First-principles data

formula & space group & theory & result \\
\hline
CuCdCl4·4H2O & P-1 & r²SCAN+U+rVV10 & V$_{zz}$ at the Cu nucleus -15.0 ×10²¹ V/m²; EFG asymmetry parameter η at the Cu site 0.50; absolute value of eQV_zz/h at the copper nucleus 79.9 MHz; highest pure quadrupole resonance frequency of copper 41.5 MHz; V$_{zz}$ at the Cd nucleus -3.14 ×10²¹ V/m²; EFG asymmetry parameter η at the Cd site 0.39 \\
LaYCo$_{4}$B$_{4}$ (lanthanum yttrium cobalt boride) & No. 123 & DFT-r2SCAN & mean atoms-in-molecules (AIM) basin volume for La 20.4 Å³; mean atoms-in-molecules (AIM) basin volume for Y 13.9 Å³; mean atoms-in-molecules (AIM) basin volume for Co 11.4 Å³; mean atoms-in-molecules (AIM) basin volume for B 11.2 Å³ \\
C2H6BiN9OS & P-1 & r²SCAN+rVV10 & electron occupation of the 2p subshell per oxygen atom 4.8; occupied O 2p band center relative to the valence band maximum -3.56 eV; electron occupation of the 2p subshell per nitrogen atom 3.2; occupied N 2p band center relative to the valence band maximum -4.61 eV; electron occupation of the 1s subshell per hydrogen atom 0.6; occupied H 1s band center relative to the valence band maximum -5.61 eV \\
ordered Cs$_{0.5}$Li$_{0.5}$LaS$_{2}$ & No. 63 & r²SCAN+rVV10 & electron density-of-states effective mass 0.88 m0; conduction-band effective DOS at 300 K 2.1e+19 cm⁻³; CB1–CB2 separation 0.00 eV; m$_{h}$ 1.9 m0; valence band DOS mass 3.4 m0; valence-band effective DOS at 300 K 1.6e+20 cm⁻³ \\
Cs$_{2}$CrIF$_{6}$ & No. 139 & r²SCAN+U & electron density-of-states effective mass 2.3 m0; conduction-band effective DOS at 300 K 8.6e+19 cm⁻³; energy separation to the next conduction band of the same spin 2.60 eV; opposite-spin CB edge relative to the overall CB minimum 0.36 eV; valence band DOS mass 15 m0; valence-band effective DOS at 300 K 1.4e+21 cm⁻³ \\
intermetallic TiCuGaAl & No. 47 & DFT-r2SCAN & Drude plasma energy ħΩ_p 4.67 eV; rms band velocity at the Fermi level 5.45 ×10⁵ m/s; ρ$_{0λ}$ product 13.5 ×10⁻¹⁶ Ω m²; lowest free-carrier plasma energy 4.35 eV; largest principal value of ω$_{p}$ 5.17 eV; resistivity × MFP along the best axis 10.5 ×10⁻¹⁶ Ω m² \\
CsBiSnTe$_{3}$ (cesium bismuth tin telluride) & No. 11 & r²SCAN+rVV10 & electron density-of-states effective mass 0.82 m0; conduction-band effective DOS at 300 K 1.9e+19 cm⁻³; CB1–CB2 separation 0.30 eV; m$_{h}$ 0.75 m0; valence band DOS mass 2.0 m0; valence-band effective DOS at 300 K 7.1e+19 cm⁻³ \\
Rb$_{2}$Pt(H$_{2}$O$_{2}$)(CN)$_{4}$ & No. 15 & DFT-r2SCAN & average Bader charge of Rb 0.90 e; average Bader charge of Pt 0.65 e; average Bader charge of C 0.87 e; average Bader charge of O -0.65 e; average Bader charge of N -1.47 e; average Bader charge of H 0.62 e \\
intermetallic TiTa$_{2}$Rh & No. 99 & DFT-r2SCAN & ε$_{2}$ at 3 eV excluding the intraband (Drude) term 16; ε$_{2}$ at 5 eV excluding the intraband (Drude) term 11 \\
hexagonal Pd$_{2}$Ge & - & DFT-r2SCAN & V/N 15.1 Å3/atom \\
Ba$_{2}$NiMnClF$_{7}$ & No. 11 & r²SCAN+U shifted to the HSE06 gap & RI at 589 nm (almost normal to the bc plane) 1.59; refractive index at 589 nm for light polarized along b 1.61; refractive index at 589 nm at 5° to the c axis 1.65 \\
intermetallic Mn$_{2}$Fe$_{3}$Ga$_{3}$ & No. 47 & DFT-r2SCAN & magnetic moment on the manganese atom 3.15 μB \\
intermetallic LaNi$_{2}$Al & No. 51 & DFT-r2SCAN & ε$_{2}$ at 3 eV excluding the intraband (Drude) term 13; ε$_{2}$ at 5 eV excluding the intraband (Drude) term 6.7 \\
intermetallic Ti$_{3}$Cr$_{8}$Al & No. 160 & DFT-r2SCAN & wavelength of the dip in R(λ) 400 nm; R at the reflectance dip 56 % \\
CeIrGe & Pnma & DFT-r2SCAN & stiffness matrix element C$_{44}$ 53.5 GPa; stiffness matrix element C$_{55}$ 33.6 GPa; stiffness matrix element C$_{66}$ 40.4 GPa \\
Ca4Al6O12(SO4) & I-4 & DFT-r2SCAN & average Bader charge of Ca 1.65 e; average Bader charge of Al 2.57 e; average Bader charge of S 4.09 e; average Bader charge of O -1.63 e \\